HSE06 run on α-quartz silica, Li interstitial defect next to O-site C, most stable configuration of each charge state (remark: the supercell may bias an open shell's anisotropy; not checked against measurements) finished: slope of the defect formation energy versus biaxial strain in the (001) plane (tensile positive) for charge state 0 = -43 meV/%, strain derivative of the defect formation energy for uniaxial stress along [100] (tensile strain positive), charge state 0, minimum over defect orientations = -47 meV/%, rate of change of the formation energy with uniaxial-stress tensile strain along [100], q = 0, highest value over orientations = 5 meV/%